DFT results

Compound & Case & Functional & Remark & Result \\
\hline
aqueous-phase reaction of Si(OH)$_3$-OH with water that breaks the Si–O bond & no further explicit waters, etchant at 1 mol/L, associative path & PBE0-D3(BJ)/SMD//B3LYP-D4 & this method missed its lab check & Gibbs energy barrier at 25 °C (largest rise from the reactants or any minimum reached first) 135.9 kJ/mol; log10 of the Eyring rate per bond in s⁻¹ (25 °C, in pure water) -11.0 \\
aqueous oxidation of the Si-P bond of Si(OH)3-PH2 (a cluster model of phosphorus-doped silicon) by H2O2 & explicit solvation by 3 extra H2O, etchant conc. 1 M, nonconcerted oxidation, alternate mechanism to the lowest found & ωB97M-V/C-PCM//B3LYP-D4 & this method missed its lab check; probably too high, as this functional overestimates saddles with a long O-O bond & Gibbs energy barrier at 25 °C (largest rise from the reactants or any minimum reached first) 113.7 kJ/mol \\